Calculated properties

At the rev-vdW-DF2//r2SCAN+rVV10 level, N-covered Ru(0001) at a coverage of 11.9 N atoms/nm², starting from the clean surface (surface area of 0.76 nm² per cell) (remark: a rebuilt layer, which a real surface needn't reach; r2SCAN+rVV10 missed its lab check on level shifts) shows a WF of 5.90 eV and a work function shift with respect to the unmodified surface of 0.67 eV.
At the RPBE + transition-state theory with r2SCAN vibrations level, osmium monosilicide [Pm-3m] (0.2 at.% Os-rich) (remark: the same calculation in r2SCAN missed its lab check on diffusion in compounds; a lower path may exist) shows an Ea(Df.u., 300 °C) for net transport of whole formula units, non-tracer of 3.13 eV, a log10 of the mass-transport (not tracer) diffusion coefficient of whole formula units in cm²/s at 100 °C of -47.8, a log10 of the mass-transport (not tracer) diffusion coefficient of whole formula units in cm²/s at 300 °C of -33.0 and a log10 of the mass-transport (not tracer) diffusion coefficient of whole formula units in cm²/s at 400 °C of -28.9.
At the ωB97M-V//ωB97X-D3(BJ) level, gaseous Nb(NH2)5 (name: pentaamidoniobium) shows a Nb 4d character of the excess-electron orbital in the relaxed anion of 84 %, a H 1s character of the excess-electron orbital in the relaxed anion of 12 %, a fraction of the excess-electron orbital not spanned by the occupied free-atom shells at the anion equilibrium geometry of 4 % and an RMS radius of the excess-electron orbital in the relaxed anion of 1.4 Å.
According to RPBE//rev-vdW-DF2, the reaction Al(CH3)I* → AlI* + CH3* on Mo(111) has an activation energy (Ea) relative to the adsorbed reactant state of 0.31 eV.
According to ωB97M-V//PBE0-D3(BJ), the gas-phase reaction AlH2Cp → AlH2 + Cp (remark: not checked against measurements) has a ΔH_rxn at 298 K of 348.6 kJ/mol.
At the ωB97X-D3(BJ) level, the first-order saddle point on the gas-phase ligand-exchange pathway from TiI4 + Al(CH3)3 to Ti(CH3)I3 + Al(CH3)2I (step 1 of the 2-step singlet mechanism) shows a modulus of the imaginary frequency ω‡ of 78 cm^-1 and a sum of Hirshfeld atomic charges Σq over the fragment from reactant 1 of 0.22 e.
At the r2SCAN meta-GGA level, rutile-type iridium oxide (r²SCAN geometry) shows a (ρ₀λ)_a, constant mean free path of 10.7 ×10⁻¹⁶ Ω m², a resistivity–mean free path product for transport along c, constant-λ approximation of 15.8 ×10⁻¹⁶ Ω m² and a product of bulk resistivity and electron mean free path ρ0λ (constant λ, conductivity averaged over directions) of 12.0 ×10⁻¹⁶ Ω m².
According to r2SCAN+rVV10, calcium-doped Hf0.5Zr0.5O2, monoclinic P21/c polymorph, 3.12% cation-site substitution, 1.56% of O sites vacant as compensation (coherent with the (001) plane of the polar phase at +2% biaxial strain, in its own most stable orientation, one SQS supercell (Zr16Hf15CaO63)) has an average Bader charge per Ca atom of 1.57 e, an average Bader charge per Hf atom of 2.72 e, an average Bader charge per Zr atom of 2.68 e and an average Bader charge per O atom of -1.35 e.
At the r2SCAN with HSE06 band edges level, a Si-for-O substitution (Si_O) in monoclinic gallium oxide (at the 4i position with 3 Ga nearest neighbours, average bond length 1.87 Å, under the growth conditions giving the lowest formation energy, Δμ(Si) = -2.33 eV, Δμ(O) = -3.37 eV vs. the elemental references) (remark: a lower state may be missing; an unsure finite-size correction; not checked against measurements) shows a defect formation energy of the +4 charge state for EF at the valence band edge of -6.68 eV and a defect formation energy of the +3 charge state for EF at the valence band edge of -2.90 eV.
At the RPBE ΔSCF on r2SCAN+rVV10 geometries level, a C atom (bonded to H and 2 C; C-C 1.36 to 1.47 Å; one of 2 alike) of intact adsorbed MgCp2 on O-covered Ir(111) (0.25 ML, fcc sites, 2×2) (θ = 0.98 nm⁻²) (remark: not checked against measurements; partly dissociated, with a bond stretched by over 18%) shows a core-level C 1s binding-energy shift (relative to C bonded to H, 2 C and Mg in gaseous MgCp2, after adding the adsorbate-free surface's work function) of -0.96 eV.
According to RPBE//PBE0-D3(BJ), the gas-phase reaction SiCl3CH2CHCH2 → SiCl3CHCHCH2 + H (remark: not checked against measurements) has a ΔH_rxn at 298 K of 325.3 kJ/mol.
According to transition-state theory on optB88-vdW//r2SCAN+rVV10, tricarbonyl(trimethylenemethane)ruthenium adsorbed on bare TiN(100) (1.16 nm² cell) (remark: not checked against measurements) has an Arrhenius activation energy of molecular desorption at 250 °C of 1.20 eV, a log10 of the rate coefficient for molecular desorption in s⁻¹ at 150 °C of 5.0, a log10 of the rate coefficient for molecular desorption in s⁻¹ at 250 °C of 7.8, a log10 of the rate coefficient for molecular desorption in s⁻¹ at 350 °C of 9.6 and a log10 of the rate coefficient for molecular desorption in s⁻¹ at 450 °C of 10.9.
According to HSE06 on r2SCAN geometries, an O atom (neighbours Ga at 1.84 Å (which has 4 O), Ga at 1.86 Å (5 O), In at 2.16 Å (5 O); 2.59 Å from the defect) at interstitial H (charge -1; as H on metal; nearest metals Zn at 1.7 Å, In at 1.9 Å, Zn at 2.7 Å, In at 2.9 Å and Ga at 3.3 Å) in non-crystalline InGaZnO4 (remark: such values missed their lab check; a learned potential made the glass; usually not the lowest form at this charge; includes a lasting rearrangement of the glass) has a ¹⁷O C_Q of 4.73 MHz and an electric field gradient asymmetry parameter of 0.31.
At the DFT-LDA level, wurtzite AlN with Mg on 12.5% of the cation sites and Hf on 12.5% of the cation sites (stress-free, one quasi-random Al36Mg6Hf6N48 cell) shows a vL along c at constant D of 8.05 km s⁻¹.
At the r2SCAN-D4//ωB97X-D3(BJ) level, the gas-phase EI fragmentation Sb(CF3) + e⁻ → [CF3]⁺ + Sb + 2e⁻ (remark: not checked against measurements) shows a 0 K thermochemical threshold energy of 11.08 eV.
At the r2SCAN-D4//PBE0-D3(BJ) level, the gas-phase reaction BH3 + NH3 → BH2(NH2) + H2 (remark: not checked against measurements) shows a heat of reaction at 298 K (ΔH, negative if exothermic) of -145.2 kJ/mol.